Calculated properties

KNbTe$_{2}$ (space group P-6m2, hexagonal) was studied in DFT-r2SCAN, where its theoretical density equals 5.654 g cm⁻³, its mean distance to the closest neighbouring atom equals 2.989 Å, its a-axis length equals 3.877 Å, its cell length c equals 8.738 Å and its mean distance d$_{avg}$ of the 6 nearest atoms from the K site equals 3.453 Å.
Within HISS+SOC, MgCdCu (space group P4/nmm, tetragonal) (same cell size and shape as MgAgCu) is found to have an average DOS within approximately ±0.2 eV of the Fermi level of 0.181 states/eV per atom.
Zn$_{2}$GeSiSbP$_{3}$ (space group P1, triclinic) was studied in DFT-PBEsol (remark: doubtful), where its relative permittivity ε$_{r}$ (electronic contribution, averaged over directions) equals 13.81 and its isotropically averaged refractive index n(λ → ∞) equals 3.717.
ScZn$_{2}$BiO$_{6}$ (space group R3, rhombohedral) was studied in DD-RSH-CAM, where its computed band gap equals 4.04 eV.
Within r2SCAN+D3(BJ), BaSrCa$_{2}$Zn$_{2}$Te$_{6}$ (space group Amm2, orthorhombic) is found to have a V/N of 32.0 Å³/atom.
TaRe$_{2}$MoP$_{4}$ (space group P3m1, trigonal) was studied in PET-OMAD-S (machine-learned potential), where its softest optical mode frequency at q = 0 (negative if unstable) equals 88.35 1/cm.
SrCdBiF (space group P4/nmm, tetragonal) (ε_[110] = +1%, uniaxial) was studied in PET-OMat-S (machine-learned potential), where its V/N equals 25.6 Å³/atom.
MgCdZn$_{3}$S$_{5}$ (space group R3m, rhombohedral) ((0001)-plane biaxial strain: +2%) was studied in DFT-r2SCAN, where its a-axis length equals 3.982 Å, its cell length c equals 47.68 Å, its theoretical density equals 3.751 g cm⁻³, its mean distance to the closest neighbouring atom equals 2.380 Å, its shortest Zn nearest-neighbour distance equals 2.335 Å and its maximum first-shell bond length around zinc equals 2.404 Å.
Within PET-OMat-S (machine-learned potential), ErCoAg (space group Imma, orthorhombic) is found to have a softest optical mode frequency at q = 0 (negative if unstable) of 26.60 1/cm.
Within r2SCAN+SOC, IrRh (space group P4/mmm, tetragonal) is found to have an average DOS within approximately ±0.2 eV of the Fermi level of 1.074 states/eV per atom.
K$_{2}$NaAuO (space group P4/mmm, tetragonal) was studied in PBEsol+D3, where its computed band gap equals 0.62 eV.
Within DFT-r2SCAN, In4AlSb3P2 (space group Cm) (remark: without LO-TO splitting) is found to have a highest optical phonon frequency at Γ of 406 1/cm.
LaGaSe$_{2}$ (space group Pmn2$_{1}$, orthorhombic) was studied in TASK, where its conduction-band effective mass equals 0.51 mₑ.
Within HSE12, Mg$_{2}$CdNd (space group Fm-3m, cubic) (remark: doubtful: the run may have ended in a false, metastable or unconverged electronic or spin state) is found to have a magnetic moment of 1.02 μ_B/atom.
Within DFT-PBEsol, CaYAsS (space group R3m) is found to have a C44 of 53.21 GPa, a Poisson's ratio (Voigt–Reuss–Hill average) of 0.221, an isotropic aggregate V$_{P}$ of 5.504 km/s, a S-wave velocity of the polycrystalline material of 3.295 km/s, a Debye temperature from elastic wave velocities of 379.7 K and a harmonic mean of the directional hole effective masses of 0.359 mₑ.
GdAuZn$_{2}$Ga (space group I-4m2, tetragonal) was studied in DFT-PBEsol, where its magnetic moment equals 1.44 μ_B/atom.
Within DFT-r2SCAN, ZrMoSiGe (space group Pmm2, orthorhombic) is found to have an E$_{f}$ of -0.26 eV/atom.
Hf4TaW3Si4 (space group I-42m) (-1.5% biaxial strain in the (001) plane) was studied in MACE-MPA-0 (machine-learned potential), where its softest optical mode frequency at q = 0 (negative if unstable) equals -69.68 1/cm.
Sc2PbS4 (space group R-3m) was studied in DFT (LDA), where its softest optical mode frequency at q = 0 (negative if unstable) equals 21.19 1/cm.
Within DFT-HSE06, HfZr$_{2}$VN$_{4}$ (space group I4/mmm, tetragonal) (remark: not the ground state) is found to have a computed band gap of 0.00 eV.
Ag$_{2}$SnSTe$_{2}$ (space group P3m1, trigonal) was studied in WC, where its average DOS within approximately ±0.2 eV of the Fermi level equals 0.606 states/eV per atom.
Ti$_{6}$C (space group Cmmm, orthorhombic) was studied in revTPSS, where its average DOS within approximately ±0.2 eV of the Fermi level equals 0.781 states/eV per atom.
CuAu-ordered In$_{0.5}$Ga$_{0.5}$P (uniaxial ε_[001] = +1%, ε$_{⊥}$ = 0) was studied in GFN1-xTB (tight binding), where its E$_{strained}$ − E$_{unstrained}$ equals 0.774 meV/atom and its uniaxial normal stress (compression negative) equals 1.030 GPa.
Within r2SCAN+rVV10, Cd2PbS2Te (space group I-4m2) (remark: doubtful) is found to have a harmonic mean of the directional hole effective masses of 1.086 mₑ.
Within PBEsol+DMFT, MoGeP (space group P4/nmm, tetragonal) is found to have a computed band gap of 0.00 eV.
Within MN15-L, SrCdSn$_{2}$P$_{4}$ (space group I-4, tetragonal) is found to have a harmonic mean of the directional hole effective masses of 0.332 mₑ.
LaCO$_{3}$F (space group P-62m, hexagonal) (applied [0001]–[11-20] shear of +1.2%) was studied in DFT-r2SCAN, where its computed band gap equals 4.85 eV.
Within DFT-r2SCAN, YNi2Ga2C (space group P4/mmm) is found to have a computed band gap of 0.00 eV.
InGa$_{2}$BSb$_{4}$ (space group Pm, monoclinic) was studied in DFT-PBEsol, where its K$_{0}$ equals 55 GPa.
NbRu$_{4}$Mo (space group P-6m2, hexagonal) was studied in rMS-RPBEl (remark: doubtful: the average over energy may be far from the value at the Fermi level itself, and can even change the other way), where its average DOS within approximately ±0.2 eV of the Fermi level equals 0.444 states/eV per atom.
Within DFT-HSE06, TiInSn (space group Cmcm, orthorhombic) is found to have a V/N of 20.5 Å³/atom.
Within PET-MAD-S 1.6 (machine-learned potential), Be$_{2}$Cd$_{3}$SeS$_{4}$ (space group Cm, monoclinic) is found to have a softest optical mode frequency at q = 0 (negative if unstable) of 41.81 1/cm.